DFT results

gas-phase dissociation V(SiMe3)Cl3 → V(SiMe3)Cl2 + Cl / B2GP-PLYP-D3(BJ)//ωB97X-D3(BJ) (remark: not checked against measurements; spin-contaminated) / BDE(0 K): 3.62 eV
4H-silicon carbide, Cl–B defect pair (Cl_C–B_C), 4H polytype, charge +1, spin 1/2, on the hexagonal site of C and the quasi-cubic site of C, about Cs symmetry, nucleus: Si with 3 C at 1.83 to 1.84 Å, 1 Cl at 2.49 Å and 3 Si at 2.61 to 2.62 Å, with the most spin / r2SCAN on HSE06 geometries / N↑ − N↓ in the atom's Voronoi cell: 0.338 electrons
monolayer h-BN under 1.5% of biaxial tension / HSE06+D3(BJ)//r2SCAN+rVV10 (remark: a thin slab's edges, which may be those of its other face) / valence band maximum relative to the vacuum level: -6.63 eV / conduction band minimum relative to the vacuum level: -0.92 eV
the transition state of the gas-phase ligand exchange SiH3N(CH3)2 + Si(CH3)3(N(CH3)2) → SiH2(N(CH3)2)2 + SiH(CH3)3, singlet path / ωB97X-D3(BJ) / d(Si–H) of the breaking bond: 1.89 Å / MBO of the breaking Si–H bond: 0.30 / d(Si–N) of the breaking bond: 2.04 Å / MBO of the breaking Si–N bond: 0.56 / interatomic distance R(Si-N) of the incipient bond: 1.84 Å / MBO(Si···N) for the bond being formed: 0.74
elementary step cyclo[CH(SiH₃)CHCHCHCH]* → cyclo[CH(SiH₂)CHCHCHCH]* + H* on the Si/Ti-terminated Ti₅Si₃(0001) surface / RPBE//rev-vdW-DF2 (remark: not checked against measurements; the program warned about an electronic state) / reaction energy at infinite separation of the adsorbed species: -0.93 eV
SiO₂/Si₀.₇₅Ge₀.₂₅(001) strained to Si, Si dangling bond (backed by two Si and one Ge, a model of the Pb1 centre) with As in place of the Si near the interface, 1.0 Å into the Si0.75Ge0.25 from interface 1 / r²SCAN (remark: one site in one model; shallow levels aren't counted) / defect charge q stable over the whole Si₀.₇₅Ge₀.₂₅ bandgap: 0.00 e
interstitial Pt atom in amorphous hydrogenated silicon nitride, a-SiN:H, containing 20 at.% H, charge -1, Fermi level at mid-gap, mean over cells' lowest sites / DD-PBE0 on r2SCAN geometries (remark: not checked against measurements; the glass is a bond-switching model; the glass settled further in some cells; charge or spin leaves the guest in some cells) / solution energy referenced to the isolated Pt atom: -3.45 eV
wurtzite AlN with Be on 25% of the cation sites and Sn on 25% of the cation sites, stress-free, one quasi-random Al24Be12Sn12N48 cell, uniform polarization reversal through the layered hexagonal structure / r²SCAN (remark: the same calculation in r2SCAN+rVV10 missed its lab check; real films switch at far lower fields) / forward-switching intrinsic E_c, from the steepest gradient of the energy–polarization path: 26.9 MV/cm / homogeneous-switching coercive field from the path's steepest slope, backward: 26.4 MV/cm
cubic NiAl (nickel monoaluminide) (space group Pm3̄m), vanadium diffusion by exchange with a vacancy, on Al's site, paired with a vacancy of Al / PBEsol on r2SCAN geometries (remark: not checked against measurements; in the lowest pair an atom of Ni has filled the Al vacancy and left its own site empty) / vacancy–solute binding energy, positive for attraction: 0.14 eV
rhombohedral lanthanum aluminate, Mg-on-Al substitution (Mg_Al), net spin 1 μB at charge 0 and 0 μB at charge -1 / HSE (remark: such energies were too low in their lab check) / classical (Franck-Condon) emission energy for radiative electron capture at charge 0: 3.91 eV / vertical photoionization energy for hole emission from charge state 0: 1.56 eV
cubic ZrC (zirconium carbide) (space group Fm3̄m), Pt diffusion by exchange with a vacancy, on Zr's site, paired with a vacancy of Zr / PBEsol on r2SCAN geometries (remark: the same calculation in r2SCAN missed its lab check; a lower path may be missing) / diffusion activation energy at constant vacancy concentration: 3.07 eV
a single H adatom on monolayer MoTe2 / r2SCAN+rVV10 / nearest-neighbor Mo distance at the saddle point of the minimum-barrier hop: 1.83 Å / z_TS − z_top(clean) for the lowest-barrier hop: -0.36 Å / Bader charge at the saddle point of the lowest-barrier hop: -0.26 e / magnitude of the adatom's Hirshfeld magnetic moment (spin only) at the easiest hop's transition state: 0.02 Bohr magnetons
TaC(001)/m-HfO₂(001)/TaC(001) stack, Hf atom (bonded to 4 O at 2.02 to 2.18 Å and 1 C at 2.34 Å; 1.8 Å from the defect's centre; 2.4 Å into the monoclinic HfO2(001) from the electrode's outer plane) at an O vacancy (2.1 Å into the monoclinic HfO2(001) from the electrode's outer plane) in a stack / r2SCAN ΔSCF (remark: atoms' shifts narrowly missed their lab check; one small model of the interface; the stack has a lower, rebuilt form; atoms move off their sites; without the defect, a final state screened by an electron from the metal, up to 1 eV under the poorly screened one; a final state screened by an electron from the metal, up to 1 eV under the poorly screened one; the frozen core made Hf's shifts 21% too large in test molecules) / change in the same atom's Hf 4f binding energy on introducing the defect: -0.30 eV
bare Cu(111) surface, Si atom (bonded to 3 O and C) of intact adsorbed (3-aminopropyl)triethoxysilane, coverage 0.67 per nm² / r2SCAN+rVV10 / smallest bonded Si–O distance: 1.63 Å / largest bond length d(Si–O): 1.65 Å / d(Si–C): 1.85 Å / height above the topmost non-hydrogen atom of the adsorbate-free surface: 4.1 Å
gas-phase protolysis Pt(CH3)Cp(OH)2 + H2O → PtCp(OH)3 + CH4 / PBE0-D3(BJ)//ωB97X-D3(BJ) (remark: the same calculation in ωB97M-V missed its lab check on activation energies) / activation enthalpy at 298 K relative to the separated reactants on the singlet surface: 183.8 kJ mol⁻¹
Ru(0001), with a quarter layer of O in hcp hollows (2×2), surface Ru atom (bonded to 9 Ru, and to C and O of the adsorbate; 1.2 Å below the adsorbate-free surface's top heavy atom; one of 3 alike) beside intact adsorbed Co(CO)3(NO), coverage 0.99 per nm² / r2SCAN ΔSCF on r2SCAN+rVV10 geometries (remark: its lab check passed, but had no case like this) / binding energy of the Ru 3d5/2 photoemission line (zero at the Fermi level, calibrated using one measured line): 279.79 eV / E_B(Ru 3d5/2) − E_B(substrate Ru 3d5/2): -0.20 eV / initial-state term of ΔE_B(Ru 3d5/2) relative to the substrate line: -0.18 eV / final-state (screening) contribution to the Ru 3d5/2 binding energy shift from the substrate line: -0.02 eV
amorphous mixed oxide of indium, gallium and zinc in the atomic proportions 1:4:1, Ga atom (bonded to 4 O at 1.82 to 1.89 Å), defect-free, quenched sample 5 / r2SCAN with semicore states (remark: such values missed their lab check; a learned potential made the glass) / ⁷¹Ga C_Q: -16.8 MHz
Y₂Si₂O₇ in non-crystalline form, one Ar atom, at one cell's lowest site, centred 2.46 Å from the nearest atom of the undisturbed glass, closest contact Ar to O 2.72 Å / r2SCAN on r2SCAN+rVV10 geometries (remark: not checked against measurements; a learned potential made the glass; bonds of the glass change) / gas insertion energy E_ins (w.r.t. the free gas, negative for binding): 1.00 eV
Si(100)-(2×1), with one H on each dimer atom, band of the skeletal bend at N bonded to two C and Mo (mixed with the skeletal bend at Mo bonded to three N and Si; Mo-N stretch of N bonded to two C and Mo; one mode per cell) at the reacting site after the step Si-H* + Mo(NtBu)2(NMe2)2 → Si-Mo(NtBu)2(NMe2)* + HNMe2, 1.2 nm² cell / rev-vdW-DF2 (remark: the product may have lower forms; less sure, as it couples to atoms that were held) / harmonic frequency: 321 cm^-1
cubic PtAl₂ (platinum dialuminide) (space group Fm3̄m), fluorite-type structure, under a constant hydrostatic pressure of 4 GPa, in tension along [111], other stresses relaxed, stress and strain counted from the hydrostatic state / r²SCAN / Cauchy stress at 1% tensile strain: 1.38 GPa / Cauchy stress at 2.5% tensile strain: 3.19 GPa / Cauchy stress at 5% tensile strain: 6.33 GPa / Cauchy stress at 7.5% tensile strain: 9.14 GPa / Cauchy stress at 10% tensile strain: 11.3 GPa / Cauchy stress at 12.5% tensile strain: 12.8 GPa
amorphous In2O3, O atom (bonded to 3 In; 3.18 Å from the defect) at an O vacancy (charge 0; the missing O was bonded to 4 In; nearest metals In at 1.8 Å, In at 1.9 Å, In at 2.2 Å, In at 2.9 Å and In at 3.5 Å) / HSE06 on r2SCAN geometries (remark: such values missed their lab check; a learned potential made the glass; it may ionize in a larger cell) / nuclear quadrupole coupling constant C_Q of ¹⁷O: 5.82 MHz
additional yttrium atom in the amorphous Ta₇₅Si₂₅ matrix, relaxed from the largest voids, mean over sites / r²SCAN (remark: a learned potential made the glass) / QTAIM charge of Y at the equilibrium position: 1.31 e / V_Bader(Y) at the energy minimum: 14.2 Å³ / magnetic moment of Y at rest: 0 Bohr magnetons / distance from Y to its nearest neighbor at rest: 2.70 Å
SiCl₄* → SiCl₃* + Cl* on the Ni-terminated (100) surface of δ-Ni₂Si (b < a < c setting) with 3.8 SiCl/nm² preadsorbed, 1.05 nm² cell / optB88-vdW//rev-vdW-DF2 (remark: the same calculation in rev-vdW-DF2 missed its lab check on clean surfaces' barriers; any barrier to entering the layer is left out; the saddle is mainly another motion than the bond's breaking) / transition-state energy referenced to the vapor-phase reactant: -0.54 eV
bare Ge(100), with buckled dimers (p(2×2)), Si atom (in Cl2Si; bonded to 2 Cl, and to 2 Ge of the surface) of the adsorbed product of the step SiCl3* → SiCl2* + Cl* (earlier: Si2Cl6 dissociates at its bond to SiCl3; SiCl3 = trichlorosilyl), coverage 0.78 per nm² / HSE06 ΔSCF on r2SCAN+rVV10 geometries (remark: not checked against measurements; the product may have lower forms) / BE(Si 2p3/2) − BE(Si 2p3/2, Si bonded to 3 Cl and Si in Si₂Cl₆ gas): -3.34 eV